{"compound": "Y2MnFeO6", "space_group": "P-6m2", "system": "at 4 GPa", "method": "PBEsol", "remark": "not the ground state", "a [Å]": 3.538, "c [Å]": 11.04, "crystal density [g/cm^3]": 5.337, "average nearest-neighbor distance ⟨dNN⟩ [Å]": 1.956, "minimum distance from Fe to its nearest neighbors [Å]": 1.831, "longest center-to-vertex distance in the Fe coordination polyhedron [Å]": 2.043}
{"compound": "WMo3N4", "space_group": "C2/m", "system": "+2.25% shear strain between [100] and [010]", "method": "PBE", "average DOS within approximately ±0.2 eV of the Fermi level [states/eV per atom]": 0.458, "E(ε) − E(0) [meV/atom]": 4.127, "shear stress [GPa]": 5.779}